First-principles data

We ran r2SCAN meta-GGA on Al2FeCsF9 (C2/c) and found that its rigidity modulus is 43 GPa and its elastic modulus is 106 GPa.